Simulation summary

We ran PBEsol on a (11-20)-oriented hexagonal AsC2Hf4Sb surface [P-6m2, No. 187] (t_film = 6.7 Å) and found that its work function is 3.89 eV.
When a (10-10) film of AlAu5 (~13 Å slab cut parallel to {11-20} of the hexagonal parent structure, with Ag occupying the outermost Au sites) is calculated with HSE06, the work function is 4.18 eV.
When a (010)-oriented orthorhombic Pt2ScSi surface [Cmcm, No. 63] (t_film = 4.9 Å) is calculated with vdW-DF-cx, the work function is 3.50 eV.
We ran HSE06 on the neutral point defect V_Te in a sheet of S3Sn2Te (36 atoms per supercell) (remark: doubtful) and found that its work function is 4.91 eV.
When a (110) film of LaY4Au5 (about 10 Å thick, with Ag for the outermost Au) is calculated with HSE06, the work function is 3.25 eV.
When a (11-20)-oriented rhombohedral Ru4V3Zn surface [R-3m, No. 166] (t_film = 6.3 Å) is calculated with WC, the work function is 4.53 eV.
When a (110)-oriented orthorhombic AgCa2 surface [Pnma, No. 62] (t_film = 5.3 Å) is calculated with r2SCAN+SOC, the work function is 2.80 eV.
We ran LDA on the (101) surface of Mo4BSi [P4/mcc] (3.7 Å film) and found that its work function is 4.53 eV.
When the (11-20) surface of Pt2AgB [R3m] (6.0 Å film) is calculated with PBEsol, the work function is 5.11 eV.
When the (110) surface of Mn5Fe2Ni3 [Cmmm] (6.9 Å film) is calculated with r²SCAN (remark: doubtful: this method may have relaxed the cell to another structure than the given one), the work function is 4.06 eV.
When a (100)-oriented tetragonal Ge2NbTi2 surface [P4/mbm, No. 127] (t_film = 13.6 Å) is calculated with r²SCAN, the work function is 4.15 eV.
When a (100)-oriented tetragonal CeGe2Rh2 surface [I4/mmm, No. 139] (t_film = 8.2 Å) is calculated with PBEsol, the work function is 4.14 eV.
We ran r²SCAN on a (11-20) film of AlBaCu2 (about 13 Å thick, orientation given in the ordered crystal's axes, with calcium in place of the outermost barium) and found that its work function is 3.91 eV.
We ran HSE06 on a (100)-oriented monoclinic AgNiZn4 surface [C2/m, No. 12] (t_film = 12.9 Å) and found that its work function is 3.64 eV.
We ran HSE06 on a (110)-oriented orthorhombic CuPt surface [Pmc21, No. 26] (t_film = 4.5 Å) and found that its work function is 5.32 eV.
When a sheet of monoclinic SbSe4Ti [C2/m, No. 12] (2-layer stack) is calculated with HSE06+D3(BJ), the work function is 5.65 eV.
We ran r²SCAN on a (11-20)-oriented trigonal MoNbTi surface [P3m1, No. 156] (t_film = 6.7 Å) and found that its work function is 4.57 eV.
When a (100)-oriented tetragonal BaCaLa surface [P4/nmm, No. 129] (t_film = 5.9 Å) is calculated with r2SCAN+SOC, the work function is 2.60 eV.
We ran r²SCAN on a (001)-oriented orthorhombic AgSiY surface [Pnma, No. 62] (t_film = 11.9 Å) and found that its work function is 2.86 eV.
When the (100) surface of YCuBi2 [P4/nmm] (9.0 Å film) is calculated with HSE06, the work function is 3.93 eV.
We ran LDA on a (100) film of GaSb (around 14 Å in thickness) and found that its work function is 4.54 eV.
When a (010)-oriented monoclinic AgCaGe2 surface [P21/m, No. 11] (t_film = 4.2 Å) is calculated with HISS, the work function is 4.19 eV.
We ran HSE12s on the (10-10) surface of ScCoGe [P-62m] (5.5 Å film) (remark: doubtful: the cells may be in different spin or electronic states, so their differences needn't come from the stated change) and found that its work function is 3.70 eV.
When a (110) film of Pt5Rh4 (around 12 Å thick, {100} surface in the parent cubic setting, substitutional Ir on the outermost Pt sites) is calculated with r²SCAN, the work function is 5.51 eV.